Computed values

rev-vdW-DF2 gives CF3CCHC(CF2)O adsorbed on Al/Cu-terminated θ-CuAl2(101) a shortest O–Al bond length between adsorbate and surface of 1.89 Å, a shortest C–Al bond length between adsorbate and surface of 1.99 Å, a shortest C–Cu bond length between adsorbate and surface of 2.10 Å, an O–C bond distance in the adsorbate of 1.43 Å, a maximum C–C bond distance in the adsorbate of 1.49 Å and a longest C-F bond length in the adsorbate of 1.43 Å.